{"compound": "Al-La compound Al2La", "space_group": "Fd-3m", "system": "randomly placed La vacancies, 5.9 per 100 lattice sites, or 18% of the La sites", "method": "GGA-PBEsol", "density [g/cm³]": 4.37, "volume change from the perfect crystal with as many sites (uncertain by 0.5 points or more) [%]": -2.3}
{"compound": "In-Ga-O in the amorphous phase (In:Ga at. ratio 1:2)", "system": "O atom (bonded to 4 Ga; 3.65 Å from the defect) at interstitial H (charge -1; as a hydroxyl; nearest metals Ga at 2.5 Å, Ga at 2.6 Å, In at 2.9 Å, In at 3.1 Å and Ga at 3.3 Å)", "method": "r²SCAN", "remark": "such values missed their lab check; a learned potential made the glass; it may ionize in a larger cell; metals trap two of the electrons, and in HSE06 such forms are almost never as stable as charge +1", "quadrupole coupling C_Q of ¹⁷O [MHz]": 3.09, "field-gradient asymmetry η": 0.40}